DFT results

transition-state theory on r2SCAN+rVV10 predicts that the reaction SiH2(NEt2)2 → C8H21N2Si* + H* (by C-H scission; SiH2(NEt2)2 = bis(diethylamino)silane) at a full inhibitor layer of (dimethylamino)trimethylsilane (bound by SiMe3(NMe2) → SiC5H14N* + ½ H2; 2.0 per nm²) on clean Mo(110) surface (at a gas pressure of 10 Pa, in a 1.54 nm² simulation cell) (remark: not checked against measurements; assumes that the H is carried off; the inhibitors move aside, over an unknown barrier; with estimated vibrations) has a log10 of the net rate per site in s⁻¹, ignoring competing reactions (150 °C) of -8.6, a log10 of the net rate per site in s⁻¹, ignoring competing reactions (250 °C) of -7.6 and a log10 of the net rate per site in s⁻¹, ignoring competing reactions (350 °C) of -6.8.

transition-state theory on optB88-vdW//r2SCAN+rVV10 predicts that the reaction [C4H9S]* + Hf(NEtMe)4 → NEtMe* + [C4H9S]Hf(NEtMe)3* (Hf(NEtMe)4 = tetrakis(ethylmethylamido)hafnium) at a full inhibitor layer of butanethiol (bound by BuSH → C4H9S* + ½ H2; 6.1 per nm²) on clean Cu(111) surface (at a gas pressure of 10 Pa, in a 1.48 nm² simulation cell) (remark: not checked against measurements; a higher saddle may lie on the way; a product has no bond to the surface, and might desorb; a surface atom is drawn up, over an unknown barrier; an inhibitor lifts off the surface, over an unknown barrier; from a constrained structure, not a true saddle; the product can fall back, so it assumes a further step that takes 1 s; the separated products may be too high; with estimated vibrations) has a log10 of the net rate per site in s⁻¹, ignoring competing reactions (150 °C) of -28.2, a log10 of the net rate per site in s⁻¹, ignoring competing reactions (250 °C) of -26.0 and a log10 of the net rate per site in s⁻¹, ignoring competing reactions (350 °C) of -24.5.

transition-state theory on rev-vdW-DF2//r2SCAN+rVV10 predicts that the reaction [C5H14NSi]* + Hf(OtBu)4 → OtBu* + [C5H14NSi]Hf(OtBu)3* (Hf(OtBu)4 = tetrakis(tert-butoxo)hafnium) at a full inhibitor layer of (dimethylamino)trimethylsilane (bound by SiMe3(NMe2) → SiC5H14N* + ½ H2; 2.0 per nm²) on clean W(110) surface (at a gas pressure of 10 Pa, in a 1.48 nm² simulation cell) (remark: not checked against measurements; from a constrained structure, not a true saddle; the final products' energy is unknown; with estimated vibrations) has a log10 of the net rate per site in s⁻¹, ignoring competing reactions (150 °C) of -35.8, a log10 of the net rate per site in s⁻¹, ignoring competing reactions (250 °C) of -30.4 and a log10 of the net rate per site in s⁻¹, ignoring competing reactions (350 °C) of -26.7.

transition-state theory on optB88-vdW//r2SCAN+rVV10 gives the reaction [C4H10Si]H* + MoCl5 → [C4H10Si]MoCl4* + HCl at a full inhibitor layer of butylsilane (bound by SiH3(nBu) + H* → SiC4H11* + H2; 2.7 per nm²), less one molecule per cell, on amorphous Al2O3 with 7.2 OH/nm² (at a gas pressure of 10 Pa, in a 1.11 nm² simulation cell) (remark: not checked against measurements; one patch of a glass that a learned potential made; the slab has a lower form; with estimated vibrations) a log10 of the net rate per site in s⁻¹, ignoring competing reactions (250 °C) of 0.6, a log10 of the net rate per site in s⁻¹, ignoring competing reactions (400 °C) of 0.4 and a log10 of the net rate per site in s⁻¹, ignoring competing reactions (550 °C) of 0.3.

transition-state theory on HSE06-D3(BJ)//r2SCAN+rVV10 predicts that the reaction [C2H3O2]* + MoO2Cl2 → Cl* + [C2H3O2]MoO2Cl* at a full inhibitor layer of acetic acid (bound by AcOH + OH* → C2H3O2* + H2O; 5.7 per nm²) on native oxide of Co metal (wurtzite CoO(0001) model, 5.7 bridging OH groups per nm²) (at a gas pressure of 10 Pa, in a 1.40 nm² simulation cell) (remark: not checked against measurements; from a constrained structure, not a true saddle; in the adsorbed product the ligand only bridges to the surface; its electronic state is in doubt; the product can fall back, so it assumes a further step that takes 1 s; with estimated vibrations) has a log10 of the net rate per site in s⁻¹, ignoring competing reactions (250 °C) of -5.1, a log10 of the net rate per site in s⁻¹, ignoring competing reactions (400 °C) of -6.8 and a log10 of the net rate per site in s⁻¹, ignoring competing reactions (550 °C) of -7.9.

transition-state theory on optB88-vdW//r2SCAN+rVV10 gives the reaction Ru(chd)(CO)3 → RuC9H8O3(NH2)* (in which the surface's Si-N bond parts, with what it took from the surface in brackets; Ru(chd)(CO)3 = tricarbonyl(1,3-cyclohexadiene)ruthenium) at a full inhibitor layer of acetic acid (bound by AcOH + NH2* → C2H3O2* + NH3; 4.3 per nm²), less one molecule per cell, on amorphous Si3N4, surface groups: 4.3 NH2/nm² + 4.3 NH/nm² (at a gas pressure of 10 Pa, in a 1.16 nm² simulation cell) (remark: not checked against measurements; its edge-sharing tetrahedra may be unusually reactive; one patch of a glass that a learned potential made; the product can fall back, so it assumes a further step that takes 1 s; the slab has a lower form; with estimated vibrations) a log10 of the net rate per site in s⁻¹, ignoring competing reactions (150 °C) of -10.0, a log10 of the net rate per site in s⁻¹, ignoring competing reactions (250 °C) of -8.8 and a log10 of the net rate per site in s⁻¹, ignoring competing reactions (350 °C) of -8.9.

transition-state theory on r2SCAN+rVV10 gives the reaction Hf(NEtMe)4 → C12H31HfN4* + H* (by C-H scission; Hf(NEtMe)4 = tetrakis(ethylmethylamido)hafnium) at a full inhibitor layer of butylphosphonic acid (bound by BuPO3H2 → PC4H10O3* + ½ H2; 5.7 per nm²), less one molecule per cell, on clean Ru(0001) surface (at a gas pressure of 10 Pa, in a 1.57 nm² simulation cell) (remark: not checked against measurements; from a constrained structure, not a true saddle; the final products' energy is unknown; the reference layer relaxed to a lower form; with estimated vibrations) a log10 of the net rate per site in s⁻¹, ignoring competing reactions (150 °C) of -37.0, a log10 of the net rate per site in s⁻¹, ignoring competing reactions (250 °C) of -31.3 and a log10 of the net rate per site in s⁻¹, ignoring competing reactions (350 °C) of -27.3.

transition-state theory on HSE06-D3(BJ)//r2SCAN+rVV10 predicts that the reaction [C2H3O2]* + Mo(NMe2)4 → NMe2* + [C2H3O2]Mo(NMe2)3 (Mo(NMe2)4 = tetrakis(dimethylamido)molybdenum) at a full inhibitor layer of acetic acid (bound by AcOH + OH* → C2H3O2* + H2O; 3.4 per nm²), less one molecule per cell, on amorphous SiO2 with 4.1 OH per nm² (1.45 nm² cell, gas at 10 Pa) (remark: not checked against measurements; from a constrained structure, not a true saddle; one patch of a glass that a learned potential made; the slab has a lower form; with estimated vibrations) has a log10 of the net rate per site in s⁻¹, ignoring competing reactions (150 °C) of -8.4, a log10 of the net rate per site in s⁻¹, ignoring competing reactions (250 °C) of -7.7 and a log10 of the net rate per site in s⁻¹, ignoring competing reactions (350 °C) of -7.3.

transition-state theory on ωB97M-V//r2SCAN+rVV10 predicts that the reaction [C2H3O2]* + Ru(tmm)(CO)3 → [C2H3O2]Ru(tmm)(CO)2* + CO (Ru(tmm)(CO)3 = tricarbonyl(trimethylenemethane)ruthenium) at a full inhibitor layer of acetic acid (bound by AcOH + OH* → C2H3O2* + H2O; 4.5 per nm²) on monoclinic ZrO2(-111), hydroxylated (4.5 bridging OH per nm²) (at a gas pressure of 10 Pa, in a 1.33 nm² simulation cell) (remark: not checked against measurements; with estimated vibrations) has a log10 of the net rate per site in s⁻¹, ignoring competing reactions (150 °C) of -14.2, a log10 of the net rate per site in s⁻¹, ignoring competing reactions (250 °C) of -11.6 and a log10 of the net rate per site in s⁻¹, ignoring competing reactions (350 °C) of -9.9.

transition-state theory on r2SCAN+rVV10 gives the reaction SnCl4 → SnCl3* + Cl* on Si(100)-(2×1), with one H on each dimer atom (1.18 nm² cell, gas at 10 Pa) (remark: this method missed its lab check on sticking probabilities; with estimated vibrations) a log10 of the net rate per site in s⁻¹, ignoring competing reactions (150 °C) of -16.7, a log10 of the net rate per site in s⁻¹, ignoring competing reactions (250 °C) of -13.5, a log10 of the net rate per site in s⁻¹, ignoring competing reactions (350 °C) of -11.2 and a log10 of the net rate per site in s⁻¹, ignoring competing reactions (450 °C) of -9.6.

transition-state theory on HSE06-D3(BJ)//r2SCAN+rVV10 gives the reaction C5H7O2* + H2 → Hacac + H* at a full inhibitor layer of acetylacetone (enol) (bound by Hacac + OH* → C5H7O2* + H2O; 2.0 per nm²) on amorphous TiO2 with 4.1 OH per nm² (1.46 nm² cell, gas at 10 Pa) (remark: r2SCAN+rVV10 missed its lab check on layers' densities and losses; one patch of a glass that a learned potential made; the loss may only thin the layer) a log10 of the net rate per site in s⁻¹, ignoring competing reactions (150 °C) of -17.3, a log10 of the net rate per site in s⁻¹, ignoring competing reactions (250 °C) of -12.5, a log10 of the net rate per site in s⁻¹, ignoring competing reactions (350 °C) of -9.4 and a log10 of the net rate per site in s⁻¹, ignoring competing reactions (450 °C) of -7.4.

transition-state theory on r2SCAN+rVV10 predicts that the reaction O-H* + Ru(EtCp)(dmpd) → O-Ru(EtCp)* + Hdmpd (Ru(EtCp)(dmpd) = (2,4-dimethylpentadienyl)(ethylcyclopentadienyl)ruthenium) on native copper oxide modeled as Cu2O(100) with 5.6 bridging OH nm⁻² (at a gas pressure of 10 Pa, in a 1.43 nm² simulation cell) (remark: this method missed its lab check on sticking probabilities; crowded by its periodic images; the saddle may be that of another motion) has a log10 of the net rate per site in s⁻¹, ignoring competing reactions (150 °C) of -2.4, a log10 of the net rate per site in s⁻¹, ignoring competing reactions (250 °C) of -2.3, a log10 of the net rate per site in s⁻¹, ignoring competing reactions (350 °C) of -2.2 and a log10 of the net rate per site in s⁻¹, ignoring competing reactions (450 °C) of -2.1.

transition-state theory on HSE06-D3(BJ)//r2SCAN+rVV10 predicts that the reaction Ru(CO)3(tmm·H)* + H2 → Ru(CO)2(tmm·H)(H2)* + CO on amorphous Ta2O5 with 4.7 OH per nm², carrying the product of O-H* + Ru(tmm)(CO)3 → O-Ru(CO)3(tmm·H)* (1.27 nm² cell, gas at 10 Pa) (remark: not checked against measurements; a lower path may exist; one patch of a glass that a learned potential made; the slab has a lower form; with estimated vibrations) has a log10 of the net rate per site in s⁻¹, ignoring competing reactions (150 °C) of -7.3, a log10 of the net rate per site in s⁻¹, ignoring competing reactions (250 °C) of -5.2, a log10 of the net rate per site in s⁻¹, ignoring competing reactions (350 °C) of -3.7 and a log10 of the net rate per site in s⁻¹, ignoring competing reactions (450 °C) of -2.7.

transition-state theory on optB88-vdW//r2SCAN+rVV10 gives the reaction O-H* + Hf(NMe2)4 → O-Hf(NMe2)3* + HNMe2 (Hf(NMe2)4 = tetrakis(dimethylamido)hafnium) at a full inhibitor layer of (dimethylamino)trimethylsilane (bound by SiMe3(NMe2) + H* → SiC3H9* + C2H7N; 2.5 per nm²), less one molecule per cell, on disordered RuO2 layer on Ru(0001), with 3.8 OH per nm² (a model of ruthenium's native oxide) (1.57 nm² cell, gas at 10 Pa) (remark: not checked against measurements; from a constrained structure, not a true saddle; its electronic state is in doubt; one patch of a glass that a learned potential made; the top may be a constrained point on the way into the layer; with estimated vibrations) a log10 of the net rate per site in s⁻¹, ignoring competing reactions (150 °C) of 0.3, a log10 of the net rate per site in s⁻¹, ignoring competing reactions (250 °C) of -0.3 and a log10 of the net rate per site in s⁻¹, ignoring competing reactions (350 °C) of -0.8.

transition-state theory on rev-vdW-DF2//r2SCAN+rVV10 predicts that the reaction [C2H3O2]* + MoOCl4 → Cl* + [C2H3O2]MoOCl3* at a full inhibitor layer of acetic acid (bound by AcOH → C2H3O2* + ½ H2; 5.6 per nm²) on pristine TiN(100) (at a gas pressure of 10 Pa, in a 1.78 nm² simulation cell) (remark: not checked against measurements; an unconfirmed saddle; each molecule is taken to wait as the bound ion; the adsorbed precursor is ionized, so this holds only at about one per cell; the product can fall back, so it assumes a further step that takes 1 s; with estimated vibrations) has a log10 of the net rate per site in s⁻¹, ignoring competing reactions (250 °C) of -11.4, a log10 of the net rate per site in s⁻¹, ignoring competing reactions (400 °C) of -7.3 and a log10 of the net rate per site in s⁻¹, ignoring competing reactions (550 °C) of -8.2.